Crystal, System, Theory, Remark, Calculated ΔE_g on doping (host-like band edges) [eV]
"S-doped Si3Ge (P-4m2, 2.08% of Si sites substituted, 7.5×10²⁰ cm⁻³)", "ordered alloy, neutral dopants (periodic supercell), site neighbored by 2 Si and 2 Ge, pristine r2SCAN lattice, site symmetry mm2, spin-orbit coupling excluded", r2SCAN meta-GGA, "not checked against measurements; another form is close in energy, and other methods may prefer it; its carriers are neither clearly free nor bound", 0.044
"Ge-doped InAlP2 (P-4m2, 3.12% of In sites substituted, 3.4×10²⁰ cm⁻³)", "ordered alloy, periodically repeated neutral dopants, lattice constants fixed at the undoped r2SCAN values, no SOC", r2SCAN meta-GGA, not checked against measurements, -0.019
anatase-phase TiO2 (space group I41/amd) with 3.12% of the Ti atoms replaced by Si (9.1×10²⁰ cm⁻³), "periodic dopants in charge state q = 0, undoped lattice parameters from r2SCAN, w/o SOC", r2SCAN meta-GGA, the same calculation in HSE06 missed its lab check; other states lie between the host-like edges, 0.017
AlSb (F-43m) with Te on 6.25% of the Sb sites (1.1×10²¹ cm⁻³), "periodic array of neutral dopants, at the undoped r2SCAN+rVV10 lattice, no spin-orbit coupling", r2SCAN meta-GGA, the same calculation in HSE06 missed its lab check, 0.017